With GGA-PBEsol, we obtain for a neutral Cu-on-La antisite (12-fold site) in La3PdCu3 (Imm2) (35-atom cell) a density of states within about 0.4 eV of the Fermi energy of 0.810 states/eV per atom.

With PET-OMat-S+D3(BJ) (machine-learned potential), we obtain for B3N2As (R32, No. 155) an incompressibility of 57 GPa.